Simulation summary

transition-state theory on r2SCAN+rVV10 run on clean Ru(0001), tricarbonyl(1,3-cyclohexadiene)ruthenium adsorbed on a full inhibitor layer of acetylacetone (enol) (bound by Hacac → C5H7O2* + ½ H2; 2.5 per nm²), less one molecule per cell,, 1.57 nm² slab cell, gas phase at 10 Pa (remark: not checked against measurements; with estimated vibrations) finished: base-10 logarithm of the equilibrium fractional coverage of the intact adsorbate at 250 °C, without reactions = 0.0
rev-vdW-DF2 with spin-orbit coupling run on a 4-layer stack of MoS2 in AbA BcB CaC AbA stacking, sites lettered from the bottom, anions in capitals (remark: not checked against measurements) finished: CBM weight on layer 1 from the bottom = 34 %, CBM weight on layer 2 from the bottom = 41 %, CBM weight on layer 3 from the bottom = 20 %, CBM weight on layer 4 from the bottom = 4 %
ωB97M-V//ωB97X-D3(BJ) run on gaseous ReO2(NH2), name: amidodioxorhenium finished: Re 5d character of the orbital vacated on vertical ionization = 64 %, Re 6s character of the orbital vacated on vertical ionization = 28 %, O 2p character of the orbital vacated on vertical ionization = 7 %, rms radius of the orbital vacated by ionization without geometry relaxation = 1.4 Å
r2SCAN+rVV10 run on B2H6 adsorption on clean Ia-3 In2O3(111), coverage 0.56 × 10¹⁴ cm⁻², molecular state (remark: at best metastable, as a reacted form is lower in r2SCAN+rVV10) finished: shortest interfacial H-In bond, adsorbate H to substrate In = 2.38 Å, maximum change in B–H bond length upon adsorption = 0.017 Å
LAK on r2SCAN geometries run on amorphous indium-zinc oxide (1:5 In:Zn), Zn atom (bonded to 3 O; to 4 O without the defect; 2.83 Å from the defect) at an O vacancy holding two H (charge +2; as one H on metal and a hydroxyl; the missing O was bonded to 1 In and 3 Zn; nearest metals Zn at 1.9 Å, Zn at 2.2 Å, In at 2.3 Å, Zn at 2.8 Å and Zn at 3.1 Å) (remark: such values missed their lab check; a learned potential made the glass) finished: C_Q(⁶⁷Zn) = 46.8 MHz
scalar-relativistic MP2 run on Zr–Ta pair (neutral atoms, isolated), lowest electronic state found, classical scattering, repulsive part of the potential, vs. center-of-mass energy (remark: not checked against measurements; far from CCSD(T), as second order isn't enough) finished: cross section for momentum transfer at an energy of 100 eV = 4.75 Å², cross section for momentum transfer at an energy of 300 eV = 3.18 Å², cross section for momentum transfer at an energy of 1000 eV = 1.86 Å², cross section for momentum transfer at an energy of 3000 eV = 1.04 Å²
r2SCAN+rVV10//rev-vdW-DF2 run on Al(Me-amd)Cl adsorbed on Al/Co-terminated CoAl(110), Me-amd: N,N'-dimethylacetamidinate (remark: the same calculation in rev-vdW-DF2 missed its lab check; the slab's lower magnetic state isn't used) finished: E_form (ref. Al(s), CH4(g), NH3(g), HCl(g), H2(g)) = 0.57 eV
r2SCAN meta-GGA run on P substituting for Co at the coincidence interface of Si-terminated CoSi2(111) with Si-terminated 3C-SiC(111), substituting at the most open Co lattice site, areal density one solute per 1.10 nm², 9:13 cell matching, rotation angle 13.9°, SiC in-plane strains of 1.5% and 1.5% (remark: not checked against measurements; an idealized interface, with no sites tried inside the SiC) finished: solute binding energy relative to a substitutional site in bulk CoSi2, negative if bound = 0.28 eV
DFT (PBEsol) run on Al2Sc (Fd-3m), randomly distributed substitutional Al on Sc sites, defect-to-lattice-site ratio 5.9:100, corresponding to 18% of the scandium positions finished: Fermi-level DOS per atom = 0.57 states/(eV atom)
transition-state theory on ωB97M-V//PBE0-D3(BJ) run on gas-phase reaction HfCl4 + HF → HfFCl3 + HCl (remark: not checked against measurements; the reactants first form a complex; the barrier from the reactants' complex may be much higher) finished: log10 of the pseudo-first-order rate constant in s⁻¹ at 100 Pa of co-reactant and 200 °C = 3.2, log10 of the pseudo-first-order rate constant in s⁻¹ at 100 Pa of co-reactant and 300 °C = 3.3, log10 of the pseudo-first-order rate constant in s⁻¹ at 100 Pa of co-reactant and 400 °C = 3.3
rev-vdW-DF2 run on NH3 on the (211) surface of iridium finished: nearest-neighbour N_ads–Ir_surf distance = 2.14 Å, longest nitrogen-hydrogen bond length in the adsorbate = 1.03 Å
PBEsol + non-self-consistent spin-orbit coupling on rescaled r2SCAN geometries run on Pd2Si (P-62m), free-standing 0.56 nm diameter [0001] nanowire, 6 atoms per repeat, as Pd4Si2 (remark: partly reconstructed from the ideal cut) finished: Fermi-level DOS per atom = 0.745 states/(eV atom)
DFT (PBEsol) run on bare m-HfO2(-111), band of the umbrella of CH3 bonded to N (mixed with the antisymmetric deformation of CH3 bonded to N; 2 modes per cell) at the reacting site after the step SiMe3(NMe2) → SiMe3* + NMe2*, 1.3 nm² surface cell (remark: not checked against measurements; the product may have lower forms) finished: IR intensity per cell with the field normal to the surface = 1.8 km/mol
rev-vdW-DF2//r2SCAN+rVV10 run on amorphous Al2O3 with 7.2 OH/nm², tricarbonyl(cycloheptatriene)molybdenum adsorbed on a full inhibitor layer of aniline (bound by aniline + OH* → C6H6N* + H2O; 4.5 per nm²), surface cell area 1.11 nm² (remark: not checked against measurements; one patch of a glass that a learned potential made; the slab has a lower form) finished: molecular E_ads, negative for exothermic adsorption = -0.52 eV
r2SCAN+rVV10 run on AlN(10-10), outermost Al atoms each bonded to one NH2, outermost N atoms each bonded to one H, reaction N-H* + AlCl3 → N-AlCl2* + HCl (first ligand exchange), 0.93 nm² supercell (remark: this method missed its lab check on barriers) finished: ΔE‡ (from the adsorbed state) = 0.71 eV, energy of the transition state above the separated reactants = -1.76 eV, backward barrier from the adsorbed products = 0.48 eV, effective energy barrier including the desorption step (largest climb from any state to any later state) = 1.47 eV
ωB97M-V/SMD//B3LYP-D4 run on third intermediate in the aqueous cleavage of the Si-O bond of Si(OH)3-OH by water, 3 further explicit waters, in pure water, associative path; at this point: adduct finished: Wiberg bond index of the Si–O bond to the leaving group = 0.37, partial charge on the central Si from IAO population analysis = 1.88 e, leaving O atom charge (IAO) = -0.71 e